{"formula": "the gas-phase silylation ZrCl4 + SiHCl3 → Zr(SiCl3)Cl3 + HCl", "xc": "ωB97X-D3(BJ)", "remark": "an atom bridges the metal and another atom in the product", "Zr-Si distance (new bond in the first product) [Å]": 2.64, "Zr-Si Mayer bond order (new bond in the first product)": 0.79, "Hirshfeld charge on the Zr in the first product [e]": 0.50}